Calculations on monolayer WS2 under 3% of biaxial tension with HSE06+D3(BJ)//r2SCAN+rVV10 (remark: a thin slab's edges, which may be those of its other face) yield a valence band maximum relative to the vacuum level of -5.95 eV and a conduction band minimum relative to the vacuum level of -4.36 eV.